DFT results

crystal, case, theory, remark, result
bare W(110), "reaction Si2Cl6 → Si(SiCl3)Cl2* + Cl* at a full inhibitor layer of butanethiol (bound by BuSH → C4H9S* + ½ H2; 6.1 per nm²), less one molecule per cell,, 1.48 nm² cell, gas at 10 Pa", transition-state theory on optB88-vdW//r2SCAN+rVV10, "not checked against measurements; from a constrained structure, not a true saddle; other bonds change too; the reference layer relaxed to a lower form; the top may be a constrained point on the way into the layer; with estimated vibrations", log10 of the reverse rate constant in s⁻¹ at 400 °C 8.0
bare TiN(100), "reaction [C4H6O2]H* + RuO4 → [C4H6O2]ORuO2(OH)* at a full inhibitor layer of butanoic acid (bound by nPrCOOH → C4H7O2* + ½ H2; 5.6 per nm²), 1.78 nm² cell, gas at 10 Pa", transition-state theory on optB88-vdW//r2SCAN+rVV10, not checked against measurements; an unconfirmed saddle; each molecule is taken to wait as the bound ion; with estimated vibrations, log10 of the reverse rate constant in s⁻¹ at 250 °C 0.8
clean (0001) facet of Ru, "reaction RuO4 → RuO3* + O* at a full inhibitor layer of 1-octanethiol (bound by OctSH → C8H17S* + ½ H2; 5.7 per nm²), A = 1.57 nm², P = 10 Pa", transition-state theory on r2SCAN+rVV10, "not checked against measurements; from a constrained structure, not a true saddle; other bonds change too; the inhibitors move aside, over an unknown barrier; the rate leaves out the wait in a deeper state, so may be far too fast; the top may be a constrained point on the way into the layer; with estimated vibrations", log10 of the reverse rate constant in s⁻¹ at 250 °C -17.0
pristine amorphous HfO₂, "reaction Ru(tmm)(CO)3 → Ru(tmm)(CO)2* + CO (Ru(tmm)(CO)3 = tricarbonyl(trimethylenemethane)ruthenium), A = 1.19 nm², P = 10 Pa", transition-state theory on ωB97M-V//r2SCAN+rVV10, r2SCAN+rVV10 missed its lab check on sticking probabilities; one patch of a glass that a learned potential made, log10 of the reverse rate constant in s⁻¹ at 250 °C 2.8; log10 γ (γ = reaction probability per collision) at 250 °C -7.0